Simulation summary

When Hg₆Si₂O₇ in C2/m (-2% biaxial strain parallel to (010)) is calculated with DFT-PBEsol, the longest distance from Hg to its first shell of neighbours is 2.123 Å and the strain normal to the (010) plane is 4.136 %.